Computed values

CoNiSi4 (space group R-3m), uniaxial strain ε = -1% along [11-20] / PBEsol / volume: 13 Å³/atom
HfSnS2Se2, sheet / HSE06 (remark: doubtful: the step to a band edge, which was taken from another method's bands, may not hold here) / ionization energy: 6.3 eV
Pb2TiMnO6 (space group P4/mmm) / PBEsol / density of states within about 0.2 eV of the Fermi level: 0.145 states/eV per atom / spin polarisation near the Fermi level: 94.72 % / largest spin moment on one atom: 2.358 μB
Sc3Tl (space group Pm-3m) / LDA+U / lowest optical phonon at the zone centre (negative if imaginary): 125.6 cm⁻¹